We ran GFN1-xTB (tight binding) on orthorhombic Ga3AlPAs3 (Amm2, #38) (uniaxially strained by +0.8% along [010]) and found that its E_strained − E_unstrained is 0.360 meV/atom and its uniaxial stress (+ tensile, − compressive) is 0.567 GPa.
We ran MACE-MPA-0 (machine-learned potential) on cubic AgTe3 (Im-3m, #229) (uniaxially strained by -0.75% along [111]) and found that its E_strained − E_unstrained is 0.158 meV/atom and its uniaxial stress (+ tensile, − compressive) is -0.231 GPa.
We ran PET-OMAD-S (machine-learned potential) on Hg6ZnSeTe6 (R3m) (+2% uniaxial strain along [0001], other dimensions held) and found that its E_strained − E_unstrained is 2.977 meV/atom and its uniaxial stress (+ tensile, − compressive) is 1.431 GPa.
When orthorhombic MnSiN2 (Pna21, #33) ((001) in-plane biaxial strain of +2.4%) is calculated with DFT (PBEsol) (remark: doubtful), the E_strained − E_unstrained is 10.69 meV/atom.
We ran DFT (PBE) on KRbAl2Ge2O8 (P3) (+3% biaxial strain in the (0001) plane, other dimensions held) and found that its E_strained − E_unstrained is 9.498 meV/atom and its mean in-plane normal stress in the tension-positive convention is 3.108 GPa.
We ran PET-OMat-S (machine-learned potential) on tetragonal In2AlSbAs2 (I-4m2, #119) (-3% biaxial strain parallel to (001), zero out-of-plane strain) and found that its E_strained − E_unstrained is 19.55 meV/atom and its mean in-plane normal stress in the tension-positive convention is -3.771 GPa.
When Cd4HgS2Te3 (Cm) (-1% biaxial strain in the (100) plane) is calculated with Stillinger-Weber (force field), the E_strained − E_unstrained is 1.639 meV/atom and the mean in-plane normal stress in the tension-positive convention is -0.882 GPa.
We ran DFT (PBEsol) on cubic ZnO (F-43m, #216) (uniaxially strained by -1.5% along [111]) and found that its E_strained − E_unstrained is 1.449 meV/atom and its uniaxial stress (+ tensile, − compressive) is -2.476 GPa.
When rhombohedral Cs2HF (R-3m, #166) (under uniaxial strain of +2.4% in the [0001] direction, other dimensions fixed) is calculated with DFT-LDA, the E_strained − E_unstrained is 1.634 meV/atom and the uniaxial stress (+ tensile, − compressive) is 0.799 GPa.
When In2SeS (P-6m2) (-1.5% biaxial strain in the (0001) plane) is calculated with PBEsol+D3(BJ) (remark: doubtful: it includes the strain energy of another functional's geometry), the E_strained − E_unstrained is -5.404 meV/atom.
When hexagonal ErZn5 (P6/mmm, #191) (uniaxially strained by -1% along [0001]) is calculated with MACE-MPA-0 (machine-learned potential), the E_strained − E_unstrained is 0.744 meV/atom and the uniaxial stress (+ tensile, − compressive) is -1.440 GPa.
When rhombohedral Ga5P2As2Sb (R3m, #160) ((0001) in-plane biaxial strain of -1.5%) is calculated with PET-OMAD-S (machine-learned potential), the E_strained − E_unstrained is 4.608 meV/atom and the mean in-plane normal stress in the tension-positive convention is -2.209 GPa.
When orthorhombic GeSi2O6 (C222, #21) (-1.5% biaxial strain parallel to (001), zero out-of-plane strain) is calculated with PET-OMat-S+D3(BJ) (machine-learned potential), the E_strained − E_unstrained is 4.997 meV/atom and the mean in-plane normal stress in the tension-positive convention is -3.695 GPa.
When rutile SnO2 (P42/mnm) (+2.4% biaxial strain in the (110) plane, other dimensions held) is calculated with DFT (PBE) (remark: doubtful: it includes the strain energy of another functional's geometry), the E_strained − E_unstrained is 0.347 meV/atom.
When wolframite NiWO4 (uniaxially strained by +0.75% along [001]) is calculated with PET-OMat-S (machine-learned potential), the E_strained − E_unstrained is 0.467 meV/atom and the uniaxial stress (+ tensile, − compressive) is 1.747 GPa.
We ran PBE+D3 on monoclinic Bi4AsTe4I (C2/m, #12) (+3% biaxial strain parallel to (100), zero out-of-plane strain) and found that its E_strained − E_unstrained is 15.80 meV/atom and its mean in-plane normal stress in the tension-positive convention is 2.289 GPa.
When CrTiN2 (P4/mmm) (+3.6% uniaxial strain along [001]) is calculated with MACE-MPA-0 (machine-learned potential), the E_strained − E_unstrained is 11.12 meV/atom and the uniaxial stress (+ tensile, − compressive) is 10.38 GPa.
When cubic TaAg3 (Pm-3m, #221) (uniaxially strained by +3% along [111]) is calculated with AM05 (remark: doubtful), the E_strained − E_unstrained is 7.293 meV/atom.
We ran DFT (PBE) on tetragonal BaTiO3 (P4mm, #99) (uniaxially strained by -1% along [100]) and found that its E_strained − E_unstrained is 0.762 meV/atom and its uniaxial stress (+ tensile, − compressive) is -1.811 GPa.
We ran DFT (PBE) on cubic ordered Al0.25In0.75As (P-43m, #215) (applied [110]–[001] shear of +1.5%) and found that its E_strained − E_unstrained is 0.661 meV/atom and its stress in shear is 0.518 GPa.
We ran PET-MAD-S 1.6 (machine-learned potential) on PdAuPb4 (I422) (-2.4% biaxial strain in the (001) plane) and found that its E_strained − E_unstrained is 5.782 meV/atom and its mean in-plane normal stress in the tension-positive convention is -1.572 GPa.
We ran MACE-MPA-0 (machine-learned potential) on Co2MoVP4 (P-6m2) (+3% uniaxial strain along [0001], other dimensions held) and found that its E_strained − E_unstrained is 11.38 meV/atom and its uniaxial stress (+ tensile, − compressive) is 9.242 GPa.
When monoclinic PdNi3Si4 (Pm, #6) ((001) in-plane biaxial strain of +3%) is calculated with GFN1-xTB (tight binding) (remark: doubtful: it relaxed to a cell whose proportions differ from the given one's by over 8%), the E_strained − E_unstrained is 9.882 meV/atom and the mean in-plane normal stress in the tension-positive convention is 3.464 GPa.
We ran PET-OMat-S (machine-learned potential) on monoclinic TiVO4 (Pc, #7) ((010) in-plane biaxial strain of -3%) and found that its E_strained − E_unstrained is 17.37 meV/atom and its mean in-plane normal stress in the tension-positive convention is -8.472 GPa.
We ran PBE+D3(BJ) on wurtzite InSb (P63mc) (-1% biaxial strain in the (11-20) plane) and found that its E_strained − E_unstrained is 1.686 meV/atom and its mean in-plane normal stress in the tension-positive convention is -0.761 GPa.
When trigonal TaNbVN3 (P3m1, #156) (uniaxially strained by +3% along [0001]) is calculated with DFT-LDA, the E_strained − E_unstrained is 20.81 meV/atom and the uniaxial stress (+ tensile, − compressive) is 23.23 GPa.
When GaAl4As5 (R3m) (+3.6% biaxial strain in the (0001) plane, other dimensions held) is calculated with DFT (PBE), the E_strained − E_unstrained is 28.76 meV/atom and the mean in-plane normal stress in the tension-positive convention is 5.040 GPa.
We ran DFT (PBEsol) on monoclinic Na6LiAgS4 (C2/m, #12) ((010) in-plane biaxial strain of -1%) and found that its E_strained − E_unstrained is 0.833 meV/atom and its mean in-plane normal stress in the tension-positive convention is -0.539 GPa.
We ran SevenNet-l3i5 (machine-learned potential) on ZrO2 (P42/nmc) (+3.6% biaxial strain in the (001) plane, other dimensions held) and found that its E_strained − E_unstrained is 49.91 meV/atom and its mean in-plane normal stress in the tension-positive convention is 17.77 GPa.
When orthorhombic LaPt2GeSi (Pmm2, #25) (+4.5% biaxial strain parallel to (100), zero out-of-plane strain) is calculated with PET-OMat-S (machine-learned potential), the E_strained − E_unstrained is 62.59 meV/atom and the mean in-plane normal stress in the tension-positive convention is 10.38 GPa.
We ran DFT (PBEsol) on trigonal Cu2CdSnO4 (P312, #149) ((10-10) in-plane biaxial strain of +3%) (remark: doubtful) and found that its E_strained − E_unstrained is 17.74 meV/atom.
We ran PET-OMat-S (machine-learned potential) on sinoite (Si2N2O) (uniaxially strained by +1% along [001]) and found that its E_strained − E_unstrained is 1.236 meV/atom and its uniaxial stress (+ tensile, − compressive) is 3.209 GPa.